Relaxed structures from a DFT study of a free-standing (112) film of 8 cation layers cut from tetragonal (P42/nmc) HfO2; indexed on a 3.6 × 3.6 × 5.2 Å cell, with 3 HF taken up on each face per 36 Å² cell

They can include metastable forms, forms that only their symmetry keeps from distorting, and reference structures, such as a clean host or a free molecule. Many lattices were held, and may come from another functional. Learned potentials proposed many of the starting structures, and made any amorphous part.

A film (6 F, 6 H, 16 Hf and 32 O atoms), relaxed in r2SCAN+rVV10:
60
Lattice="5.0421 0 0 0 7.2123 0 0 0 32" pbc="T T F"
H 2.135 3.755 7
H 2.675 2.412 7.65
O 2.682 3.407 7.71
F 2.67 0.789 7.777
H 0.297 1.454 8.487
F 3.486 5.693 9.048
O 0.441 0.974 9.307
F 0.45 3.411 9.279
Hf 2.404 0.246 9.702
Hf 2.372 4.077 9.849
O 3.088 2.184 10.018
O 1.248 5.782 9.981
Hf 4.901 2.14 11.06
O 3.744 0.036 11.27
O 3.762 4.288 11.406
O 1.252 0.65 11.627
O 1.251 3.652 11.587
Hf 0.149 5.81 11.668
O 4.1 2.047 12.944
O 1.649 5.727 12.998
Hf 2.661 0.415 13.233
Hf 2.703 3.993 13.291
O 4.077 6 13.478
O 1.752 2.27 13.757
O 1.335 0.165 14.887
Hf 0.141 2.193 14.943
O 4.057 3.872 14.853
O 3.838 0.641 15.21
O 1.489 4.311 15.22
Hf 0.046 5.789 15.256
Hf 2.474 0.546 16.741
O 1.033 2.025 16.781
O 3.725 5.692 16.789
O 3.508 2.464 17.14
Hf 2.378 4.142 17.058
O 1.185 6.17 17.113
O 0.766 4.065 18.243
O 3.482 0.337 18.521
Hf 4.857 2.342 18.708
Hf 4.899 5.92 18.765
O 0.868 0.607 19.003
O 3.46 4.286 19.055
Hf 2.369 0.524 20.331
O 1.267 2.682 20.411
O 1.267 5.685 20.372
O 3.797 2.046 20.593
O 3.816 6.298 20.727
Hf 2.659 4.194 20.939
O 1.271 0.553 22.018
O 4.472 4.151 21.981
Hf 0.146 2.257 22.15
Hf 0.114 6.088 22.295
F 2.069 2.923 22.718
O 2.076 5.36 22.691
F 4.073 0.641 22.948
H 2.22 4.882 23.513
F 4.887 5.546 24.22
O 4.878 2.928 24.289
H 4.884 3.923 24.349
H 0.382 2.58 25

A film (6 F, 6 H, 16 Hf and 32 O atoms), relaxed in r2SCAN+rVV10:
60
Lattice="5.0421 0 0 0 7.2123 0 0 0 31.1" pbc="T T F"
H 1.576 4.229 7.02
H 2.408 5.527 7.398
O 2.38 4.526 7.458
F 2.49 7.091 7.586
H 0.598 2.149 8.682
O 1.564 2.197 8.776
F 4.553 4.632 9.066
F 4.655 7.012 9.078
Hf 2.679 0.484 9.481
Hf 2.644 3.862 9.563
O 3.87 2.195 9.66
O 1.975 5.788 9.83
Hf 0.143 5.791 10.819
O 1.3 0.694 11.129
O 1.275 3.664 11.073
O 3.814 0.109 11.334
Hf 4.876 2.168 11.434
O 3.795 4.234 11.384
O 0.927 5.746 12.701
O 3.403 2.116 12.8
Hf 2.327 0.363 13.01
Hf 2.383 4.034 13.034
O 0.981 2.312 13.235
O 3.305 5.869 13.407
O 3.785 3.808 14.574
Hf 4.869 5.808 14.668
O 1.17 0.201 14.796
O 3.685 0.573 14.94
Hf 4.923 2.178 14.934
O 1.311 4.37 14.939
O 1.238 2.233 16.438
O 4.084 5.435 16.492
Hf 2.503 0.593 16.688
Hf 2.467 4.141 16.657
O 3.734 2.487 16.767
O 1.625 6.048 17.15
O 4.226 0.36 17.868
Hf 5.01 2.279 18.392
O 1.276 3.92 18.418
Hf 5.019 5.787 18.415
O 1.689 1.101 18.641
O 3.791 4.139 18.673
O 1.247 5.973 20.056
O 4.193 1.791 20.181
O 3.755 6.262 20.248
Hf 2.562 4.364 20.287
Hf 2.434 0.669 20.452
O 1.699 2.667 20.905
O 4.332 4.105 21.437
Hf 5.013 6.012 21.923
O 1.086 0.492 21.963
Hf 5.032 2.29 22.115
F 1.846 5.071 22.243
O 3.672 0.573 22.403
H 3.105 0.504 23.182
F 1.216 2.731 23.612
H 2.74 2.907 23.731
O 3.732 2.899 23.808
F 4.584 5.562 23.778
H 3.998 3.799 24.08
